At the PBEsol level, In2FeRuGa2 in Amm2 (remark: doubtful: the cell and its end members may not have kept one structure) shows an E_mix (ref. InRuGa and InFeGa, both Cmcm) of 34.30 meV/atom.